DFT results

Compound & Symmetry & Case & Method & Phonon-limited resistivity at 300 K [μΩ cm] \\
\hline
trigonal BaYZn$_2$Ge$_2$ & P$\bar{3}$m1, no. 164 & constrained to the BaCaZn$_2$Ge$_2$ lattice & r²SCAN & 107.0 \\
rhombohedral TiTa$_3$V$_2$N$_6$ & R32, no. 155 & - & r²SCAN & 45.6 \\
trigonal YPd$_2$As$_2$ & P$\bar{3}$m1, no. 164 & constrained to the YCu$_2$As$_2$ lattice & r²SCAN & 24.3 \\
SrRhAl6 & P4/mmm & - & r²SCAN & 14.1 \\